Crystal	Space group	Theory	Remark	Enthalpy of formation [eV/atom]
Al2Pt3PdZr2	P3m1, no. 156	optB86b-vdW	-	-1.07
K3La2YTe6	C2/m	PBEsol	-	-1.43
SnGe7Si4	P1, no. 1	r2SCAN+rVV10	doubtful: it includes the strain energy of another functional's geometry	0.04
Ag4SiGeSeS5	Cm	SevenNet-l3i5 (machine-learned potential)	-	-0.28
AlGa2InP4	P3m1, no. 156	r2SCAN	-	-0.51
In2CuAgTe4	I-42m, no. 121	N12	-	-0.22
CaMg2Hg2	I4/mmm	r2SCAN	-	-0.36
Hf2BTe	R-3m, no. 166	SOGGA	-	-0.75
Ga3AgSc2	P3m1, no. 156	HSE06	-	-0.57
WS3	Im-3	HSE06	-	-0.24
infinite-layer CuCaO2	-	r2SCAN	-	-1.99
Pt3Ru	Pmmm, no. 47	rSCAN	doubtful: it includes the strain energy of another functional's geometry	0.02
K2HgSiSe4	I-42m	BLYP	-	-0.89
NbCaBa2Se6	C2/m, no. 12	PBEsol	-	-1.38
YSbO2S	P3m1	RPA@r2SCAN	-	-2.21
Cu2Ge2STe3	R3m, no. 160	HSE06	-	0.00